* WMnRh6 (P4/mmm): r2SCAN magnetisation 0.40 T, spin polarisation at Fermi level 19 %
* Mn5Ge3Br16 (Cm): r2SCAN+U+rVV10 magnetisation 0.087 T
* Na4Ce3NpS8 (R-3m): r2SCAN magnetisation 0.21 T
* BaCoZn2Ge (P4/mmm): r2SCAN magnetisation 0.11 T, spin polarisation at Fermi level 38 %
* Ba4RhBi (C2/c): r2SCAN magnetisation 0.013 T, spin polarisation at Fermi level -23 %
* CrPt5Sb (P4/mmm): r2SCAN magnetisation 0.34 T, spin polarisation at Fermi level 72 %
* Sc2Mn4Si3C3 (C2/c): r2SCAN magnetisation 0.002 T, spin polarisation at Fermi level -9 %
* Zr4FeGa (P4/mcc): r2SCAN magnetisation 0.10 T, spin polarisation at Fermi level -13 %
* ZnInMoF6 (P312): r2SCAN+U magnetisation 0.23 T
* Ba3Mn2ScO9 (P63/mmc): r2SCAN+U magnetisation 0.41 T, spin polarisation at Fermi level -70 %
* Ti4Mn3Co (Pmmm): r2SCAN magnetisation 0.33 T, spin polarisation at Fermi level -28 %
* CrSeCl (P3m1): r2SCAN+rVV10 magnetisation 0.54 T